* FePd$_2$O$_6$ [#162], free-standing 2D crystal, 2 layers thick: hybrid DFT (HSE06) max. atomic spin moment m$_s$ 2.268 μ_B
* ZrTiSe$_2$Te$_2$, Sc$_\text{Zr}$ center in a sheet, 1 of 12 replaced: hybrid DFT (HSE06) max. atomic spin moment m$_s$ 0.145 μ_B